With optB86b-vdW, we obtain for 1T-S2Ta (anion: S) an energy change on hydrolysis to give H2S of -0.91 eV per H₂O.